Simulation summary

RbBiGeO4 (space group P21/m) by r2SCAN => computed Eg 3.8 eV
Na2Mn2USe6 (space group C2/m) by HSE06 => computed Eg 0.0 eV
HoLiS2 (space group R-3m, rhombohedral) by HSE06 (remark: 4f levels left out) => computed Eg 2.9 eV
FeCrW (space group Imma, orthorhombic) by r2SCAN => computed Eg 0.0 eV
IrCoO4 (space group Cmmm, orthorhombic) by HSE06 => computed Eg 0.6 eV
V2MgBr6 (space group C2/m, monoclinic) by HSE06 => computed Eg 4.1 eV
Sc2Y2Si2C (space group I4/mmm, tetragonal) by HSE06 => computed Eg 0.0 eV
CaScCr2O8 (space group I-4m2) by HSE06 => computed Eg 1.4 eV
ZrRb2Cl4F2 (space group C2/m, monoclinic) by HSE06 => computed Eg 5.1 eV
ZnFeGe4 (space group I4/mcm, tetragonal) by r2SCAN => computed Eg 0.0 eV
BiTlNaRb (space group R3m, rhombohedral) by HSE06 => computed Eg 0.7 eV
ZnO (space group Pnma, orthorhombic) by r2SCAN => computed Eg 1.3 eV; vs experimental value: ZnO (P63mc): band gap 3.3 eV (298 K)
Pb2O(SeO4) (space group C2/m) by r2SCAN => computed Eg 2.9 eV
Cu3YP2 (space group P-3m1, trigonal) by r2SCAN => computed Eg 0.0 eV
MnPdPt2 (space group I4/mmm) by r2SCAN => computed Eg 0.0 eV
Au2Cu2Pt (space group Cmmm, orthorhombic) by HSE06 => computed Eg 0.0 eV
BiLa6S4 (space group Cmcm, orthorhombic) by HSE06 => computed Eg 0.0 eV
VNb2Se4 (space group C2/m, monoclinic) by HSE06 => computed Eg 0.0 eV
LiNbO3-type TiZnO3 (space group R3c, rhombohedral) by GW (G0W0 from r2SCAN) => computed Eg 4.9 eV; vs experimental value: TiZnO3 (R-3): band gap 3.1 eV
orthorhombic-I HfO2 by GW (G0W0 from r2SCAN) => computed Eg 6.4 eV; vs experimental value: HfO2 (phase not stated): band gap 5.65 eV (indirect)
IrRh3Ca2As4 (space group P-4m2, tetragonal) by HSE06 => computed Eg 0.0 eV
InCu2F8 (space group C2/m, monoclinic) by HSE06 => computed Eg 0.0 eV
MgEuSi (space group Pnma, orthorhombic) by HSE06 => computed Eg 0.0 eV
Sr2O2H2BrCl (space group P3m1, trigonal) by HSE06 => computed Eg 5.8 eV